Simulation summary

RhZn (space group Pm-3m), r2SCAN structure by PBEsol + Boltzmann transport with a constant mean free path (remark: the same calculation in r2SCAN missed its lab check) => ordinary low-field Hall coefficient RH at 295 K (negative for electrons) 1.66 ×10⁻¹⁰ m³/C
Ru(0001) with 1 ML of H in fcc hollow sites, reaction HfCp(NMe2)3 → Hf(NMe2)3* + C5H5* (HfCp(NMe2)3 = (cyclopentadienyl)tris(dimethylamido)hafnium), in-plane cell area 1.01 nm² by rev-vdW-DF2//r2SCAN+rVV10 (remark: not checked against measurements) => E(adsorbed products) − E(separated reactants), with the surface annealed 0.06 eV
dried a-SiO2 substrate with strained Si exposed at the surface and free OH at 1.4 groups/nm², reaction SiH3Me → SiH2Me* + H* (opening one of the surface's Si-O bonds; SiH3Me = methylsilane), 1.45 nm² surface unit cell, gas-phase pressure of 10 Pa by transition-state theory on rev-vdW-DF2//r2SCAN+rVV10 (remark: this method missed its lab check on sticking probabilities; one patch of a glass that a learned potential made; the slab has a lower form) => Arrhenius activation energy of the reaction from the adsorbed state at 250 °C 0.30 eV, common logarithm of the forward reaction rate coefficient (per second, from the adsorbed state) at 250 °C 7.9, log kb (base 10, backward reaction, s⁻¹) at 250 °C -1.6, log10 of the forward turnover frequency in s⁻¹ at 250 °C, neglecting the reverse reaction -0.1
Ir (space group Fm-3m), interstitial Cl, most stable site, Cl next to 4 Ir, Cl taken from HCl with release of H2 by RPBE on rescaled r2SCAN geometries (remark: not checked against measurements; the small cell strains the interstitial, raising its energy) => energy of solution ΔE_sol (ZPE not included) 9.15 eV, solution energy including r2SCAN zero-point energy 9.20 eV
diamond cubic Si, nearest-neighbor F_i–Au_Si pair, net charge -1, C1 with pseudo-Cs symmetry by HSE06 at r2SCAN's lattice => F-Si bond distance at the defect in the 64-site cell with one k-point 1.624 Å
Cu solutes at the coherent Σ3 (112) twin, tilt axis [1-10], in bcc Mo, with 1.37 solute atoms per square nanometre by RPBE (remark: the same calculation in r2SCAN missed its lab check) => ΔE_seg of the lowest-energy segregation site vs. the most stable bulk Mo site (negative = favourable) -0.28 eV
porous organosilicate glass (SiCOH) with two methyl groups to three Si (modelled as Si27C18O45H54), reaction Si-O + NH3 → Si-NH2 + H-O of one molecule with one Si-O bond, at one 1.64 Å bond picked for a low transition state, with the attacked Si bonded to 3 O and 1 C, and the leaving O to 2 Si at an angle of 131° to the bond, with the molecule beside it, before it reacts by r2SCAN+rVV10 (remark: the glass is a bond-switching model) => Bader charge on the attacked Si atom 3.16 e, Bader charge q(O) of the leaving atom -1.64 e, q_Bader(N of the molecule) -1.23 e, q_Bader(transferred H) 0.40 e
Ta in place of one Rh atom 2.3 Å below the Al/Rh-terminated RhAl(110) surface by RPBE on rescaled rev-vdW-DF2 geometries (remark: the same calculation in rev-vdW-DF2 missed its lab check on pure metals) => Ta-for-Rh substitution energy vs. solid tantalum and rhodium 2.57 eV, segregation energy relative to the equivalent site 4.3 Å below the surface (negative if this site is favored) -0.86 eV
(3NH2 + NH3)/AlN(0001) with one adsorbate on each top-layer Al, surface N atom (bonded to 3 H and Al; donating 2 H bonds to N, donating an H bond to O; 0.1 Å below the adsorbate-free surface's top heavy atom) beside reacted acetic acid (split into C2H3O2 (with no bond to the surface) and H (on N)), coverage = 1.00/nm2 by HSE06 ΔSCF on r2SCAN+rVV10 geometries (remark: its lab check passed, but had no case like this; the slab has an unscreened polarization field; the slab's own field lowers the top's lines by roughly 0.55 eV against the substrate's; other products may be lower) => N 1s binding energy (referenced to the vacuum level of the adsorbate-free surface, calibrated to one measured line) 403.02 eV, XPS chemical shift of N 1s from the substrate component 2.26 eV
Mo4 cluster on Rh(111), lowest-energy 2D structure, lying flat by PBEsol => shortest Mo-Mo internuclear distance in the cluster 2.45 Å, shortest distance to a surface Rh atom 2.48 Å, net atomic charge summed over the cluster, Bader method 1.54 e, total Hirshfeld spin moment of the cluster 0.0 μB, cluster/support interaction energy with the isolated cluster kept at its adsorbed geometry (positive for attraction) 13.80 eV
amorphous InGaZnO4 of low density (5.24 g/cm³), O atom (bonded to 2 In, 1 Ga and 1 Zn at 1.88 to 2.32 Å), defect-free, quenched sample 3 by HSE06 on r2SCAN geometries (remark: such values missed their lab check; a learned potential made the glass) => nuclear quadrupole coupling constant C_Q of ¹⁷O -3.33 MHz
solution-phase reaction H2O + SiH(OSiH3)3 → SiH3(OH) + SiH(OH)(OSiH3)2 (solvent: water), purely implicit solvation in pure water, undissociated molecules at 1 M by ωB97M-V/SMD//B3LYP-D4 (remark: checked against only a few measurements) => free-energy change ΔG from reactants to products at 25 °C 6.8 kJ/mol, electronic energy of reaction 21.3 kJ/mol
amorphous In-Ga-Zn-O (In:Ga:Zn = 5:1:6), O atom (bonded to 1 In and 3 Zn; 3.00 Å from the defect) at an O vacancy holding one H (charge +1; as H on metal; the missing O was bonded to 1 In and 3 Zn; nearest metals Zn at 1.8 Å, In at 2.1 Å, Zn at 2.4 Å, Zn at 2.4 Å and In at 3.6 Å) by LAK on r2SCAN geometries (remark: such values missed their lab check; a learned potential made the glass) => nuclear quadrupole coupling constant C_Q of ¹⁷O 2.51 MHz
bulk CoCl2 (space group R-3m), etch reaction CoCl2(s) + HCOOH(g) → CoCl(HCOO)(g) + HCl(g) by ωB97M-V//r2SCAN+rVV10 (remark: only r2SCAN+rVV10 has a lab check's verdict) => ΔE_rxn per atom removed (overall reaction) 2.55 eV
gaseous TeH(SH), name: hydrido(sulfanyl)tellurium by binary-encounter-Bethe (BEB) theory on Hartree-Fock orbitals with an ωB97M-V threshold (remark: not checked against measurements) => k_ion (Maxwellian electrons, kBT = 2 eV) 5.8e-16 m³/s, k_ion (Maxwellian electrons, kBT = 3 eV) 3.9e-15 m³/s, k_ion (Maxwellian electrons, kBT = 5 eV) 2e-14 m³/s, k_ion (Maxwellian electrons, kBT = 10 eV) 8.7e-14 m³/s
surface reaction NH3(ads) → NH2(ads) + H(ads) on the Mo/N-terminated (001) plane of β-Mo2N by r2SCAN+rVV10//rev-vdW-DF2 (remark: the same calculation in rev-vdW-DF2 missed its lab check) => transition-state energy referenced to the vapour-phase reactant -0.19 eV
gas-phase reaction Co(vtms)(CO)2(NO) → Co(CO)2(NO) + SiMe3(vinyl), vtms: vinyltrimethylsilane by a collision-limit estimate on ωB97M-V//PBE0-D3(BJ) (remark: not checked against measurements; the functionals disagree widely; spin-contaminated) => log10 of an upper bound on the high-pressure rate constant in s⁻¹ at 200 °C 9.2, log10 of an upper bound on the high-pressure rate constant in s⁻¹ at 300 °C 11.1, log10 of an upper bound on the high-pressure rate constant in s⁻¹ at 400 °C 12.5
gaseous Mo(CO)2⁺, sextet, cation of: dicarbonylmolybdenum by ωB97M-V//ωB97X-D3(BJ) (remark: the doublet is spin-contaminated, so the true gap may differ much) => electronic energy of the doublet state relative to the sextet state 0.65 eV
parallel bilayer of SnS2 on GaS midway between AbbA BcA and AbbA CaB stacking, stacking listed bottom to top, anions in uppercase, layers strained to a common in-plane lattice constant by r2SCAN+rVV10 (remark: not checked against measurements) => energy difference from the AbbA BcA-stacked bilayer 15.19 meV per unit cell, interlayer gap Δz between the interfacial atomic planes 3.261 Å, electrostatic potential offset between vacuum plateaus (top minus bottom) -15.1 mV
Si(110) surface with all other surface sites capped by H, reaction PH3(g) → PH2* + H* (dissociative adsorption) at two bonded surface atoms (bare Ge and bare Ge), in-plane supercell area 1.25 nm² by RPBE//r2SCAN+rVV10 (remark: not checked against measurements) => binding energy before reaction (negative if bound) -0.22 eV, reaction energy from separated reactants to product -0.91 eV
clean, distorted cubic TaN(100) surface, intact adsorbed aniline, coverage = 0.65/nm2 by r2SCAN on r2SCAN+rVV10 geometries (remark: the thin slab distorts; the surface is metastable, as it has a lower form) => work function Φ of the adsorbate/substrate system 3.06 eV
H_i in a-In-Ga-Zn-O (In:Ga:Zn = 1:3:6), simulation cell of 154 atoms, sample ID 1, Fermi level at the conduction band bottom, energies vs. ½H2 by HSE06 (remark: a learned potential made the glass; the activation energy is too high, to judge by measurements) => combined formation (lowest) and long-range migration energy, E_f + Eb, in the +1 charge state 0.47 eV
gas-phase dissociative electron attachment e⁻ + BMe(OMe)2 → BMe(OMe)⁻ + OCH3 by r2SCAN-D4//ωB97X-D3(BJ) (remark: not checked against measurements) => Eth (thermochemical, 0 K) 5.41 eV
the gas-phase dissociation TeCl(SMe) → TeCl + SMe by ωB97M-V//ωB97X-D3(BJ) (remark: not checked against measurements) => bond cleavage energy at 0 K 2.16 eV
gaseous IrHF3, name: trifluorohydridoiridium by binary-encounter-Bethe (BEB) theory on Hartree-Fock orbitals with an ωB97M-V threshold (remark: not checked against measurements; its ionization threshold is unsure; Hartree-Fock's electronic state may differ from DFT's) => total electron-impact ionization cross section at 12 eV 0.0296 Å², total electron-impact ionization cross section at 15 eV 0.180 Å², total electron-impact ionization cross section at 20 eV 1.03 Å², total electron-impact ionization cross section at 30 eV 3.48 Å², total electron-impact ionization cross section at 50 eV 6.03 Å², total electron-impact ionization cross section at 70 eV 7.07 Å²
a Si vacancy near the interface of Si4O5N2 on Si(001), 1.8 Å into the Si from interface 2, at a site bonded to 4 Si by HSE06 (remark: one site in one model; includes a wider rearrangement of the stack; not converged with the cell's size; this method missed its lab check) => U_eff = E(q+1) + E(q−1) − 2E(q) at q = +1 -0.04 eV, U_eff = E(q+1) + E(q−1) − 2E(q) at q = 0 1.03 eV, U_eff = E(q+1) + E(q−1) − 2E(q) at q = -1 0.39 eV
otherwise clean Si0.25Ge0.75(001)-(2×1) coherently strained to Si (−3.0% strain), reaction Cl* + H* → HCl(g) (recombinative desorption) at neighbouring atoms of two dimers in one row (Si-Cl and Si-H), in-plane supercell area 2.36 nm² by RPBE//r2SCAN+rVV10 (remark: not checked against measurements; a state with two lone dangling bonds may have a lower, spin-polarized form; one random arrangement of the alloy) => ΔE to the non-interacting products (reaction energy) 2.00 eV, reaction energy to the adsorbed products, before desorption 2.03 eV, desorption energy of the gas-phase product -0.03 eV
amorphous Al2O3 with 7.2 OH per nm², C atom (bonded to 3 H and Al; one of 3 alike) of intact adsorbed AlMe3, coverage 0.90 per nm² by HSE06 ΔSCF on r2SCAN+rVV10 geometries (remark: its lab check passed, but had no case like this; one small patch, and a learned potential made the glass; the surface is metastable, as it has a lower form; at best metastable, as a reacted form is lower; a bond of the surface opens) => C 1s binding energy (referenced to the vacuum level of the adsorbate-free surface, calibrated to one measured line) 287.89 eV
Cu (space group Fm-3m, no. 225), intrinsic-type stacking fault on the (111) plane, compressed by 3% perpendicular to the plane, with the work term for that constant stress included by LDA on r2SCAN geometries (remark: not checked against measurements) => fault energy per unit area 62.2 mJ/m²
aqueous Si-N scission of Si(NH2)2F-NHSiH3 (SiN cluster model) by 2 HF, associative route in 1 M pre-associated etchant with 3 extra explicit solvent waters by ωB97M-V/SMD//B3LYP-D4 (remark: this method missed its lab check) => ΔG(isolated reactants → TS4 with 2 H transfers) at 25 °C -69.8 kJ/mol, G(INT4, adduct) − G(separated reactants) at 25 °C -87.2 kJ/mol, Gibbs energy change from the separated reactants to the fifth transition state (Si–N bond rupture) at 25 °C -65.5 kJ/mol, relative Gibbs energy of the post-reaction complex (25 °C, separated reactants as zero) -146.9 kJ/mol
amorphous ternary oxide containing indium and zinc in a mole ratio of 5 to 1, O atom (bonded to 4 In; 2.79 Å from the defect) at interstitial H (charge +1; as a hydroxyl; nearest metals In at 2.5 Å, In at 2.6 Å, In at 2.7 Å, In at 2.9 Å and In at 3.0 Å) by HSE06 on r2SCAN geometries (remark: such values missed their lab check; a learned potential made the glass; the sign means little, as η is near 1) => nuclear quadrupole coupling constant C_Q of ¹⁷O 1.86 MHz
reaction AlH(CH3CH(CH3)O)* → AlH* + CH3CH(CH3)O* on Al-terminated γ-TiAl(110) by RPBE//rev-vdW-DF2 => barrier height from the adsorbed reactant to the transition state 0.67 eV